Simulation summary

With MACE-MPA-0+D3(BJ) (machine-learned potential), we obtain for neutral Asᵢ in CuPt-ordered InP₀.₅As₀.₅ (R3m) (28-atom supercell, referenced to the pure elements) an E_f of 2.11 eV.
With RPBE, we obtain for neutral Se_S (next to 2 Hf and 1 Sn) in a sheet of Hf₃SnSe₂S₆ (36-atom supercell, referenced to the pure elements) (remark: doubtful: it includes the strain energy of another functional's geometry) an E_f of 0.27 eV.
With PBEsol, we obtain for a neutral Si interstitial in GeSi7 (P3m1) (32-atom cell, Si-rich) (remark: doubtful) an E_f of 2.63 eV.
With LDA, we obtain for neutral Va_Hg (site 3 of 3) in Cd₂Hg₃ZnTe₆ (P3m1) (36-atom supercell, referenced to the pure elements) (remark: doubtful) an E_f of 1.37 eV.
With MACE-MPA-0 (machine-learned potential), we obtain for neutral Va_O (site 5 of 6) in Mg₄GeSiO₈ (Ima2) (28-atom supercell, referenced to the pure elements) an E_f of 6.89 eV.
With revTPSS, we obtain for neutral Va_O (next to 1 Ir, 1 Ru and 1 W) in WRuIr₂O₈ (Cmmm) (24-atom supercell, referenced to the pure elements) (remark: doubtful: it includes the strain energy of another functional's geometry) an E_f of 3.58 eV.
With SevenNet-l3i5+D3(BJ) (machine-learned potential), we obtain for neutral Oᵢ in ordered In₀.₅Al₀.₅N (I4̄2d) (32-atom supercell, referenced to the pure elements) an E_f of 1.02 eV.
With MACE-MPA-0 (machine-learned potential), we obtain for a neutral Te-on-Pt antisite in PtNiTe2 (R3m) (28-atom cell, from the pure elements) (remark: doubtful: it includes the strain energy of another functional's geometry) an E_f of 1.22 eV.
With r2SCAN+rVV10, we obtain for a neutral Sn interstitial in α-SnO (P4/nmm) (32-atom cell, O-rich) (remark: doubtful: it includes the strain energy of another functional's geometry) an E_f of 7.19 eV.
Calculations on neutral Hᵢ in orthorhombic osmium diboride (supercell of 24 atoms, under boron-rich conditions) with LDA (remark: doubtful: it includes the strain energy of another functional's geometry) yield an E_f of 1.25 eV.
Calculations on neutral Sn_Si (next to 3 C) in Sn₂Si₃C₄Ge (Cm) (30-atom supercell, referenced to the pure elements) with PET-OMat-S (machine-learned potential) yield an E_f of 0.38 eV.
With PET-OMat-S (machine-learned potential), we obtain for neutral Va_Sb (site 2 of 2) in ordered GaSb₀.₅As₀.₅ (Pmm2) (24-atom supercell, referenced to the pure elements) an E_f of 2.29 eV.
Calculations on neutral Va_Ge (site 1 of 2) in 4H-germanium (72-atom supercell, referenced to the pure elements) with PET-OMAD-S (machine-learned potential) yield an E_f of 1.91 eV.
Calculations on neutral Cl_Br in ordered NaBr₀.₅Cl₀.₅ (P4/mmm) (32-atom supercell, referenced to the pure elements) with PW91 yield an E_f of -0.42 eV.
Calculations on neutral Va_Si (site 2 of 3) in open-framework silicon (Si24) (36-atom supercell, referenced to the pure elements) with PW91 (remark: doubtful: it includes the strain energy of another functional's geometry) yield an E_f of 3.77 eV.
Calculations on neutral Va_As in cubic gallium arsenide (supercell of 32 atoms, under arsenic-rich conditions) with PBE yield an E_f of 3.21 eV.
With r2SCAN, we obtain for neutral Va_Ag in AgCuAl₂ (Pmmm) (32-atom supercell, referenced to the pure elements) an E_f of 0.11 eV.
Calculations on a neutral H interstitial in AlTaO4 (Pbcn) (48-atom cell, from the pure elements) with PBE (remark: doubtful: it includes the strain energy of another functional's geometry) yield an E_f of 1.48 eV.
With AM05, we obtain for neutral In_Pb in Ta₆InPb (Pm3̄) (32-atom supercell, referenced to the pure elements) (remark: doubtful: it includes the strain energy of another functional's geometry) an E_f of -0.56 eV.
Calculations on neutral Va_S (site 2 of 2) in WSSe (P6̄m2) (48-atom supercell, referenced to the pure elements) with PBE (remark: doubtful: it includes the strain energy of another functional's geometry) yield an E_f of 3.17 eV.
Calculations on neutral Va_Ni (site 1 of 2) in RuNi₂AgAl₄ (P4/mmm) (32-atom supercell, referenced to the pure elements) with MACE-MPA-0 (machine-learned potential) yield an E_f of 1.23 eV.
Calculations on a neutral Sn interstitial in HfZrSnS6 (P3m1) (36-atom cell, from the pure elements) with vdW-DF-cx (remark: doubtful: it includes the strain energy of another functional's geometry) yield an E_f of 1.00 eV.
With PBEsol, we obtain for a neutral Ga vacancy (6-fold site) in α-Ga4GeO8 (C2/m) (26-atom cell, from the pure elements) (remark: doubtful: it includes the strain energy of another functional's geometry) an E_f of 9.84 eV.
With r2SCAN, we obtain for neutral Cl_Br in ordered CsCl₀.₅Br₀.₅ (P4/mmm) (32-atom supercell, referenced to the pure elements) an E_f of -0.25 eV.